Calculated properties

With r2SCAN on a learned potential's geometries, we obtain for an excess fluorine atom in a-Ta4N (average over simulation cells) (remark: a learned potential made the glass; too high, as those sites weren't relaxed in DFT) a median energy of its other sites above the most stable of 2.00 eV.

With r2SCAN on a learned potential's geometries, we obtain for an excess oxygen atom in a-ZrB2 (average over simulation cells) (remark: a learned potential made the glass; too high, as those sites weren't relaxed in DFT) a median energy of its other sites above the most stable of 2.82 eV.